| Compound | System | Theory | Remark | ΔEr for forming the adsorbed products from the non-interacting reactants [eV] |
|---|---|---|---|---|
| bare TiN(100) | reaction WF6 → WF6* (between the inhibitors) at a full inhibitor layer of butanethiol (bound by BuSH → C4H9S* + ½ H2; 5.6 per nm²), less one molecule per cell,, 1.78 nm² cell | rev-vdW-DF2//r²SCAN+rVV10 | not checked against measurements; the inhibitors move aside, over an unknown barrier; the reference layer relaxed to a lower form | -1.13 |